GGA-PBEsol gives a (100)-oriented surface of CeNi₂GaAs [I4mm] (8.1 Å film) an average nearest-neighbor distance of 2.427 Å, a z_max − z_min of the slab's atomic positions of 6.683 Å and a shortest interatomic contact of 2.310 Å.

GGA-PBE predicts that the (11-20) surface of Mg3ZnO4 [R-3m] (6.0 Å film) has an average nearest-neighbor distance of 2.008 Å, a z_max − z_min of the slab's atomic positions of 4.508 Å and a shortest interatomic contact of 1.982 Å.

GGA-PBEsol predicts that a (10-10)-oriented surface of 4H-Ag (4.9 Å film) has an average nearest-neighbor distance of 2.796 Å, a z_max − z_min of the slab's atomic positions of 3.433 Å and a shortest interatomic contact of 2.789 Å.

DFT-LDA predicts that a (0001)-oriented surface of MoSn₂ [P6₂22] (12.3 Å film) has an average nearest-neighbor distance of 2.754 Å, a z_max − z_min of the slab's atomic positions of 10.07 Å and a shortest interatomic contact of 2.652 Å.

GGA-PBEsol gives a (11-20)-oriented surface of HfMoN₂ [P-6m2] (8.9 Å film) an average nearest-neighbor distance of 2.096 Å, a z_max − z_min of the slab's atomic positions of 7.544 Å and a shortest interatomic contact of 2.028 Å.

PBE+D3(BJ) gives a 2D sheet of CaCdI₄ [P2/m] (1 layer) an average nearest-neighbor distance of 3.041 Å, a separation of the outermost nuclei along the surface normal of 3.602 Å, an a of 4.330 Å and a b-axis length of 7.513 Å.

GGA-PBE predicts that a (010) film of TiSi (about 8 Å thick, with Ta for the outermost Ti) has an average nearest-neighbor distance of 2.634 Å, a separation of the outermost nuclei along the surface normal of 6.547 Å and a distance from a substituted site to the nearest host atom in the film of 2.633 Å.

PBE+D3(BJ) gives a sheet of HfTaSe4 [P2/m] (2 layers) an average nearest-neighbor distance of 2.616 Å, a separation of the outermost nuclei along the surface normal of 9.396 Å and a mean layer spacing of 6.107 Å.